1. (CH3)3CNH2* on NH-precovered Ru(0001), 7.9 NH nm⁻², 1.02 nm² cell: rev-vdW-DF2 (remark: the layer rearranges into a higher form than its reference, and a lower one may exist) shortest interfacial N–Ru bond, adsorbate N to surface Ru 2.26 Å, d_max(C-C) within the adsorbate 1.54 Å, intra-adsorbate C–N bond length 1.50 Å